tetragonal BaCaHf₂O₆ in P4/mmm; SevenNet-l3i5 (machine-learned potential); G_VRH: 88.18 GPa; isotropic Young's modulus in the Voigt–Reuss–Hill (VRH) scheme: 224.0 GPa; single-crystal elastic constant C11: 326.1 GPa; single-crystal elastic constant C12: 83.61 GPa; single-crystal elastic constant C13: 77.74 GPa; single-crystal elastic constant C33: 329.6 GPa
AgNiAl in R3m; EAM (force field) (remark: doubtful: it relaxed to a cell whose proportions differ from the given one's by over 8%); G_VRH: 34.10 GPa; isotropic Young's modulus in the Voigt–Reuss–Hill (VRH) scheme: 92.90 GPa; single-crystal elastic constant C11: 171.1 GPa; single-crystal elastic constant C12: 100.5 GPa; single-crystal elastic constant C13: 78.91 GPa; single-crystal elastic constant C33: 157.5 GPa
Ti4CN3 in C2/m; GFN1-xTB (tight binding); G_VRH: 112.7 GPa; isotropic Young's modulus in the Voigt–Reuss–Hill (VRH) scheme: 292.9 GPa
tetragonal TiNbAl₂ in P4/mmm; PET-OMat-S (machine-learned potential); G_VRH: 57.38 GPa; isotropic Young's modulus in the Voigt–Reuss–Hill (VRH) scheme: 149.2 GPa; single-crystal elastic constant C11: 246.1 GPa; single-crystal elastic constant C12: 46.43 GPa; single-crystal elastic constant C13: 94.00 GPa; single-crystal elastic constant C33: 162.5 GPa
trigonal Cd₆S₃Se₂Te in P3m1; Stillinger-Weber (force field); G_VRH: 32.16 GPa; isotropic Young's modulus in the Voigt–Reuss–Hill (VRH) scheme: 80.69 GPa; single-crystal elastic constant C11: 99.11 GPa; single-crystal elastic constant C12: 33.38 GPa; single-crystal elastic constant C13: 30.76 GPa; single-crystal elastic constant C33: 105.5 GPa
tetragonal Ba₂ZrSnO₆ in P4/mmm; rigid-ion Morse (force field); G_VRH: 99.10 GPa; isotropic Young's modulus in the Voigt–Reuss–Hill (VRH) scheme: 248.2 GPa; polycrystalline Poisson's ratio ν (Hill average): 0.252; polycrystalline longitudinal elastic wave velocity v_l: 6.692 km s⁻¹; polycrystalline transverse sound velocity: 3.851 km s⁻¹; Debye characteristic temperature from elastic data: 523.0 K
tetragonal VTiC₂ in P4/mmm; PET-MAD-S 1.6 (machine-learned potential); G_VRH: 168.3 GPa; isotropic Young's modulus in the Voigt–Reuss–Hill (VRH) scheme: 403.3 GPa; single-crystal elastic constant C11: 443.6 GPa; single-crystal elastic constant C12: 150.0 GPa; single-crystal elastic constant C13: 77.46 GPa; single-crystal elastic constant C33: 505.0 GPa
rhombohedral SrPbCl₄ in R3̄m; PBE; G_VRH: 12.07 GPa; isotropic Young's modulus in the Voigt–Reuss–Hill (VRH) scheme: 32.51 GPa; single-crystal elastic constant C11: 50.56 GPa; single-crystal elastic constant C12: 25.09 GPa; single-crystal elastic constant C13: 30.24 GPa